Y₂CN₂O₂ (P3̄m1), -3% (0001) biaxial strain; DD-RSH-CAM; calculated Eg^dir: 6.389 eV
InAl₄PSb₄ (R3m); HSE; V/N: 28.5 Å^3/atom
Cu₂ZrS₃ (copper zirconium sulfide) (C2/m); r²SCAN (remark: without LO-TO splitting); highest Γ-point phonon frequency: 362 cm-1
Ba₅Mg intermetallic (P6̄2m); GGA-PBEsol; resistivity–mean free path product in the basal plane: 31.47 10⁻¹⁶ Ω m²; out-of-plane (c-axis) ρλ product: 26.73 10⁻¹⁶ Ω m²; Voigt-Reuss-Hill Poisson ratio ν_VRH: 0.286; longitudinal sound velocity vl (polycrystalline): 1.979 km s⁻¹; transverse sound velocity vt of the polycrystalline aggregate: 1.083 km s⁻¹; Debye temperature ΘD from the average sound velocity: 98.22 K
MgZn2O3 (I-4m2), at 8 GPa; AM05; V/N: 11.3 Å^3/atom
ordered Sn₀.₂₅Si₀.₂₅Ge₀.₅ (P3m1), 6 GPa; GGA-PBEsol; calculated VBM–CBM gap: 0.00 eV
Ti3Ge (I4/mmm); GGA-PBEsol; ρ(300 K): 48.2 μΩ·cm
Sc₄N₂SbTe (P6̄m2); SevenNet-0 (machine-learned potential); lowest optical-branch frequency at the BZ center (negative for an imaginary mode): 64.62 cm-1
ScGaAl₂N₄ (scandium gallium aluminum nitride) (P4̄2m); GGA-PBEsol; bulk modulus B: 180 GPa
BaPdO₃ (barium palladium oxide) (P6₃mc), uniaxially strained by -2.4% along [112̄0]; GGA-PBEsol; calculated VBM–CBM gap: 1.55 eV
PbZn₃Te₂Se₂ (Cmm2); PBEsol+D3; directional harmonic mean hole mass ⟨1/mh*⟩⁻¹: 0.608 m₀
Cu₄Zn₂Sn₂Se₇S (P1), 4.5 GPa; GGA-PBEsol; V/N: 20.9 Å^3/atom
Hf₂SnTiO₈ (hafnium tin titanium oxide) (Cmm2); GGA-PBEsol; lowest optical-branch frequency at the BZ center (negative for an imaginary mode): 87.08 cm-1
Co₂NiAl intermetallic (P4/mmm), uniaxially strained by -2% along [110]; PBEsol+DMFT; largest long-lived d-shell local moment in the paramagnetic state: 0.803 μ_B; instantaneous d-shell moment (maximum over sites): 1.573 μ_B; ratio of the quasiparticle effective mass to the band mass: 2.216
CuAgGe2N2O2 (Pm); DD-RSH-CAM; calculated VBM–CBM gap: 3.02 eV
Cd₄SnS₅ (cadmium tin sulfide) (I4/mmm), 2 GPa; GGA-PBEsol; electronic density of states near the Fermi level (within about 0.2 eV): 0.133 states/eV per atom